DFT results

With PBEsol+D3(BJ), we obtain for the In2 S2 Se1(100) surface [C2] (19.8 Å thick film) an electron affinity of 5.54 eV.